Calculated properties

Compound  Symmetry  Case  Functional  net spin moment [μ_B/atom]
cubic NiGaP  F-43m  on the lattice of NiAlP  HSEsol  0.00